Computed values

Task: estimate the DFT-r2SCAN result for a rhombohedral BaAuO2(11-20) slab [R-3m] (4.2 Å film).
Answer: mean density of states in a window of roughly ±0.2 eV centred on EF 1.714 states/eV per atom

Q: What does TASK give for the (0001) surface of Mg4IrCu2 [R-3m] (21.1 Å film)?
A: The calculated bandgap is 0.00 eV.

Task: estimate the r²SCAN+D3(BJ) result for TaIr2RuSi2 [I4mm].
Answer: E_form -0.69 eV/atom

Q: What does PBEsol+D3 give for an ultrathin sheet of trigonal ordered In0.5Ga0.5Se0.5Te0.5 [P3m1] (3 layers) (remark: doubtful)?
A: The ionization potential (IP) is 5.36 eV.

Task: estimate the DFT-HSE06 result for a tetragonal RhPt4Al5(110) slab [P4/m] (9.5 Å film).
Answer: calculated bandgap 0.00 eV

Task: estimate the DFT-PBEsol result for a neutral Zn-on-Pd antisite (site 2 of 4) in Ta2Pd9Zn [P4/mmm] (24-atom cell, from the pure elements).
Answer: E_f 1.39 eV

Task: estimate the AM05 result for Sc2Mo2Cr7Co [P21] (middle pair) (remark: doubtful: it includes the strain energy of another functional's geometry).
Answer: energy of the pair relative to the two isolated defects -0.153 eV

Task: estimate the DFT-PBEsol result for the (110) surface of Sc5Ag4Al [P4/mmm] (7.2 Å film).
Answer: WF 3.69 eV

Q: What does DFT-HSE06 give for a Sr-for-Zr substitution (SrZr) in Ruddlesden-Popper Ba2ZrO4 (1 in 5)?
A: The calculated largest energy gap near the Fermi level is 3.700 eV, the calculated energy gap between occupied and unoccupied states is 0.046 eV, the total spin magnetic moment of the cell is 2 Bohr magnetons and the maximum local spin moment is 0.405 Bohr magnetons.

Task: estimate the DFT-HSE06 result for triclinic BiSb3Ge2O10 [P1] (remark: doubtful: it includes the strain energy of another functional's geometry).
Answer: mixing energy relative to Bi2GeO5 and Sb2GeO5 in the Cmc21 structure -7.217 meV atom⁻¹

Q: What does WC give for cubic TiRuCoGe [F-43m]?
A: The calculated bandgap is 0.00 eV.

Q: What does DFT-HSE06 give for orthorhombic Ir3Rh3Al2 [Pmmm]?
A: The mean atomic volume is 13.7 Å^3/atom.

Q: What does BLYP give for the (100) surface of La2Ir2Ni [Immm] (4.3 Å film)?
A: The WF is 1.78 eV.

Q: What does rev-vdW-DF2 give for a neutral Mo vacancy defect (VMo) (next to 2 Ta and 6 W) in orthorhombic TaW5Mo6 [Immm] (24-atom cell)?
A: The mean density of states in a window of roughly ±0.4 eV centred on EF is 0.535 states/eV per atom.

Task: estimate the DFT-HSE06 result for hexagonal YIr3AlB [P63/mmc].
Answer: E_form -0.71 eV/atom

Q: What does BEEF-vdW give for a neutral Y antisite on the Sc site (YSc) (site 1 of 2) in cubic YSc7N8 [Fm-3m] (32-atom cell)?
A: The calculated energy gap between occupied and unoccupied states is 0.064 eV.

Q: What does DFT-PBEsol give for an orthorhombic MnNiGe(001) slab [Pnma] (3.5 Å film)?
A: The magnetic moment per atom is 1.35 μ_B/atom.

Task: estimate the PBEsol+D3(BJ) result for a neutral Sr vacancy defect (VSr) in orthorhombic Li2SrAsH [Cmcm] (40-atom cell) (remark: doubtful).
Answer: total spin magnetic moment of the cell 0.001 Bohr magnetons

Task: estimate the DFT-HSE06 result for the (100) surface of Sc6CN2 [C2/m] (13.7 Å film) (remark: doubtful: it includes the strain energy of another functional's geometry).
Answer: surface energy σ 1.26 J m-2

Q: What does DFT-HSE06 give for a neutral P vacancy defect (VP) in orthorhombic ordered Na2AgP0.5Sb0.5 [Amm2] (32-atom cell, from the pure elements) (remark: doubtful: it includes the strain energy of another functional's geometry)?
A: The E_f is 2.18 eV.

Task: estimate the DFT-HSE06 result for the (101) surface of Pt5Al [P4/mmm] (10.8 Å film) (remark: doubtful: it includes the strain energy of another functional's geometry).
Answer: surface energy σ 1.65 J m-2

Q: What does rev-vdW-DF2 give for RhAl3S6 [R-3] (remark: doubtful: it includes the strain energy of another functional's geometry)?
A: The E_form is -1.05 eV/atom.

Task: estimate the r²SCAN+D3(BJ)-ATM result for a neutral Hf vacancy defect (VHf) in monoclinic ordered Hf0.25Zr0.5Ti0.25N [C2/m] (32-atom cell).
Answer: mean density of states in a window of roughly ±0.4 eV centred on EF 0.274 states/eV per atom

Q: What does HSE06+D3(BJ) give for an ultrathin sheet of hexagonal TaTe2 [P-6m2] (2 layers)?
A: The mean density of states in a window of roughly ±0.2 eV centred on EF is 0.724 states/eV per atom.

Q: What does MS-PBEl give for a Pb-for-Ga substitution (PbGa) in tetragonal LaY3Ga4 [P4/mmm] (1 in 16) (remark: doubtful: it includes the strain energy of another functional's geometry)?
A: The substitution energy E_sub is 0.33 eV.

Task: estimate the DFT-r2SCAN result for a cubic ordered Mg0.5Zn0.5Sc(110) slab [Fm-3m] (4.8 Å film).
Answer: WF 3.78 eV

Q: What does DFT-PBEsol give for monoclinic Ta4VS8 [Cm]?
A: The magnetic moment per atom is 0.08 μ_B/atom.

Task: estimate the DFT-PBEsol result for rhombohedral Ni4ZnO8 [R-3m] (remark: not the ground state).
Answer: maximum local spin moment 1.334 Bohr magnetons

Q: What does PET-MAD-S 1.6 (machine-learned potential) give for SrRuRhSi2 [I-4m2]?
A: The mean atomic volume is 18.2 Å^3/atom.

Task: estimate the DFT-PBEsol result for a neutral In vacancy defect (VIn) (5-fold site) in monoclinic Sr3In8Sn3 [C2/m] (28-atom cell).
Answer: mean density of states in a window of roughly ±0.4 eV centred on EF 0.433 states/eV per atom

Task: estimate the PBEsol+DMFT result for a Nb-for-Sn substitution (NbSn) in ilmenite-type CaSnO3 (1 in 8).
Answer: largest screened d-shell local moment in the paramagnetic phase 0.854 Bohr magnetons and maximum instantaneous local moment of a d shell 1.469 Bohr magnetons

Q: What does DFT-HSE06 give for a rhombohedral ordered Ba0.5Ca0.5F(10-10) slab [R-3m] (6.3 Å film)?
A: The calculated bandgap is 0.00 eV.